When a free-standing (111) film of 6 cation layers cut from monoclinic (P21/c) ZrO2 (bare, doped with 1 Si for Zr per 49 Å² cell, dopants in the second cation layer) is calculated with one-shot HSE06 on r²SCAN+rVV10 orbitals and geometries (remark: the same calculation in r2SCAN+rVV10 missed its lab check), the E_seg (vs. middle of the slab, negative = favorable) is -0.616 eV per Si. When a freestanding HfO2 membrane with (111) faces and 6 cation layers, derived from the monoclinic P21/c polymorph (no adsorbates, 1 Si_Hf per 49 Å² supercell, dopants in the second cation plane) is calculated with r²SCAN on r²SCAN+rVV10 geometries (remark: the same calculation in r2SCAN+rVV10 missed its lab check), the E_seg (vs. middle of the slab, negative = favorable) is -0.679 eV per Si. When a freestanding Hf0.5Zr0.5O2 membrane with (-111) faces and 6 cation layers, derived from the monoclinic P21/c polymorph (Hf and Zr in alternate planes, 2×1 cell, bare, doped with 1 Si for Hf per 88 Å² cell, dopants in the second cation layer) is calculated with one-shot HSE06 on r²SCAN+rVV10 orbitals and geometries (remark: the same calculation in r2SCAN+rVV10 missed its lab check), the E_seg (vs. middle of the slab, negative = favorable) is 0.013 eV per Si.